At the optB88-vdW//rev-vdW-DF2 level, H₂* + Cl* → HCl* + H* on an Al-terminated RuAl(100) slab (remark: not checked against measurements) shows a reaction energy with each species adsorbed separately of 1.54 eV. According to HSE06-D3(BJ)//r²SCAN+rVV10, the reaction O-H* + HfCp2Cl2 → O-Hf(C5H5)Cl2* + CpH (HfCp2Cl2 = dichlorobis(cyclopentadienyl)hafnium) at a full inhibitor layer of bis(dimethylamino)dimethylsilane (bound by SiMe2(NMe2)2 + H* → SiC4H12N* + C2H7N; 1.7 per nm²) on a-HfO₂ (6.7 OH/nm²) (in-plane cell area 1.19 nm²) (remark: not checked against measurements; includes a rearrangement of the surface; one patch of a glass that a learned potential made) has an adsorbed-product state energy with respect to the isolated reactants of -0.62 eV and a ΔE_rxn (separated reactants → separated products) of -0.05 eV. According to rev-vdW-DF2//r²SCAN+rVV10, the etch step *MoI3 + *I → MoI4(g) (the Mo is an adatom, and takes I from the terrace) on Mo(110) with 3.6 I per nm² on its terrace (1.12 nm² cell) (remark: not checked against measurements; the open-shell product is less sure) has an energy change of reaction through to fully separated products of 6.70 eV and a desorption energy (E_des) of the gas-phase product of 6.74 eV. According to RPBE//rev-vdW-DF2, the dissociative step CoI → Co + I with all species adsorbed on Co/Si-terminated CoSi(100) (remark: this method puts whole depositions too far uphill) has a reaction energy with each species adsorbed separately of 0.72 eV. At the RPBE//rev-vdW-DF2 level, the reaction Ir(CH2CHCH)(CO)3* → Ir(CO)3* + CH2CHCH* on Ir(211) (remark: this method puts whole depositions too far uphill) shows a reaction energy with each species adsorbed separately of -1.66 eV. According to optB88-vdW//rev-vdW-DF2, CH₃CH₂CH(a) → CH₃CH₂C(a) + H(a) on the Ru(101̄1) facet (remark: not checked against measurements) has a reaction energy with each species adsorbed separately of -0.88 eV. At the r²SCAN+rVV10 level, the etch step (*Si)2(*SiF)Si• + HF(g) → (*Si)2(*SiF)SiF + H(g) (the dangling bond taking F from HF) on F-terminated Si(100)-(2×1), one F per dimer atom (1.18 nm² slab cell) (remark: not checked against measurements) shows a ΔE_rxn (separated reactants → separated products) of 0.24 eV. According to rev-vdW-DF2, the decomposition of chemisorbed or physisorbed CH₃CH₂CH₃ to surface-bound CH₃CHCH₃ and H on N/Ti-terminated TiN(100) (remark: not checked against measurements) has a reaction energy with each species adsorbed separately of 1.07 eV. At the RPBE//rev-vdW-DF2 level, the dissociation step CCCC(ad) → CCC(ad) + C(ad) on δ-Ni₂Si(100) with nickel termination (unit cell with b < a < c) (remark: not checked against measurements) shows a reaction energy with each species adsorbed separately of 0.92 eV. According to optB88-vdW//r²SCAN+rVV10, the reaction MoO2Cl2 → MoOCl2* + O* at a full inhibitor layer of acetylacetone (enol) (bound by Hacac → C5H7O2* + ½ H2; 2.7 per nm²) on bare Co(0001) (1.47 nm² cell) (remark: not checked against measurements; the inhibitors move aside, over an unknown barrier) has an adsorbed-product state energy with respect to the isolated reactants of -0.87 eV. At the rev-vdW-DF2 level, the reaction CHC* → CH* + C* on Al/Rh-terminated RhAl(110) (remark: not checked against measurements) shows a reaction energy with each species adsorbed separately of 1.53 eV. At the r²SCAN+rVV10//rev-vdW-DF2 level, the reaction CCCC* → CCC* + C* on Ru/Si-terminated CsCl-type RuSi(110) (remark: not checked against measurements; the surface itself rearranges) shows a reaction energy with each species adsorbed separately of -0.09 eV.